YScIn$_{2}$N$_{4}$ (P2/m, No. 10), (001) biaxial strain, ε = +2.4%
functional: r²SCAN0
computed E$_{g}$ (direct): 3.754 eV

Zn$_{6}$TiO$_{8}$ (Fm-3m, No. 225), uniaxial [111] strain of -0.75%
functional: r²SCAN+D3(BJ)-ATM
computed E$_{g}$ (direct): 2.156 eV

CuInC4N4 (P-43m)
functional: DD-r²SCANH
computed E$_{g}$ (direct): 6.751 eV

InGaSe$_{2}$ (P3m1, No. 156), at 0.5 gigapascals
functional: HSE06+D3
computed E$_{g}$ (direct): 1.301 eV

Na$_{3}$Ag$_{2}$AuCl$_{6}$ (C2/m, No. 12)
functional: PBEsol
computed E$_{g}$ (direct): 3.230 eV

Ag2SnF6 (P-31m), on the lattice of Na2SnF6
functional: AM05
computed E$_{g}$ (direct): 1.145 eV

AlB$_{3}$N$_{4}$ (P-4m2, No. 115), (001) biaxial strain, ε = +2.4%
functional: B1WC
computed E$_{g}$ (direct): 4.460 eV

Ca$_{2}$LaTaO$_{6}$ (C2/m, No. 12), shear strain of +1.12% between the [100] and [010] directions
functional: HSE06
computed E$_{g}$ (direct): 4.830 eV

tetragonal silicon(IV) sulfide, (100) biaxial strain, ε = -1.6%
functional: sX-LDA
computed E$_{g}$ (direct): 3.731 eV

CaMg$_{2}$Sb$_{2}$ (P-3m1, No. 164), uniaxial [11-20] strain of +1%
functional: HSE06
computed E$_{g}$ (direct): 1.976 eV

zirconium disulphide (ZrS$_{2}$) (R-3m, No. 166), at 0.5 gigapascals
functional: HSEsol
computed E$_{g}$ (direct): 2.333 eV

thallium indium telluride (TlInTe$_{2}$) (I-4m2, No. 119), lattice fixed to that of CsInTe$_{2}$
functional: WC
computed E$_{g}$ (direct): 0.361 eV